DFT results

Calculations on a neutral Bi vacancy (10-fold site) in orthorhombic Sr2Bi3 in Pnna, no. 52 (40-atom simulation cell) with DFT (r2SCAN) yield a density of states within about 0.4 eV of the Fermi energy of 0.327 states/eV per atom.
Calculations on Co3Ni2AgAl15 in Cm with optB88-vdW yield a density of states within about 0.4 eV of the Fermi energy of 0.465 states/eV per atom, a spin polarization ratio near the Fermi energy of -9.20 % and a maximum atom-resolved spin moment of 0.468 Bohr magnetons.
With WC, we obtain for Y5Zn2Bi in I4/mcm a density of states within about 0.4 eV of the Fermi energy of 0.990 states/eV per atom.
Calculations on a Sb dopant on a W site in D019 WIr3 in P63/mmc, no. 194 (dopant: Sb, 25%) with DFT-PBEsol yield a density of states within about 0.4 eV of the Fermi energy of 0.539 states/eV per atom.
Calculations on IrNi5 in Amm2 with DFT-PBEsol yield a density of states within about 0.4 eV of the Fermi energy of 1.617 states/eV per atom, a spin polarization ratio near the Fermi energy of -45.07 % and a maximum atom-resolved spin moment of 0.780 Bohr magnetons.
With DFT (r2SCAN), we obtain for Sn substituting for Al (next to 4 N) in Al5N4As in Cm (1 in 15) a density of states within about 0.4 eV of the Fermi energy of 0.074 states/eV per atom.
Calculations on Li substituting for Zn (site 2 of 3) in Ca2Zn4Ga3Al in P-4m2 (1 in 16) with DFT-PBEsol yield a density of states within about 0.4 eV of the Fermi energy of 0.353 states/eV per atom.
Calculations on Sn substituting for Pt (next to 2 Cu and 10 Pt) in Pt7Cu in Fm-3m (1 in 28) with SOGGA yield a density of states within about 0.4 eV of the Fermi energy of 1.092 states/eV per atom.
With r2SCAN+SOC, we obtain for tetragonal Hf4Rh3Zn in I4/mmm, no. 139 a density of states within about 0.4 eV of the Fermi energy of 0.619 states/eV per atom.
With optB88-vdW, we obtain for monoclinic LuAlC in P21/m, no. 11 a density of states within about 0.4 eV of the Fermi energy of 0.136 states/eV per atom.
With OFR2, we obtain for tetragonal Fe2CoPt2Ni3 in P4mm, no. 99 a density of states within about 0.4 eV of the Fermi energy of 0.802 states/eV per atom, a spin polarization ratio near the Fermi energy of -51.90 % and a maximum atom-resolved spin moment of 3.023 Bohr magnetons.
With hybrid DFT (HSE06), we obtain for a Cu dopant on a Zn site (site 2 of 2) in tetragonal Ti12AgZn3 in P4/mmm, no. 123 (1 of 6 replaced) a density of states within about 0.4 eV of the Fermi energy of 0.909 states/eV per atom.